First-principles data

Ca2BiAs2 [P4/mbm]; r2SCAN+rVV10; visible light transmission (VLT) through a 10 nm film: 30 %; spectral width of the indefinite-permittivity range: 0.39 eV; average imaginary part of the interband relative permittivity (800–2500 nm): 29
PtAuAl4 [P4/mmm]; r2SCAN meta-GGA; visible light transmission (VLT) through a 10 nm film: 64 %; spectral width of the indefinite-permittivity range: 0.00 eV; average imaginary part of the interband relative permittivity (800–2500 nm): 19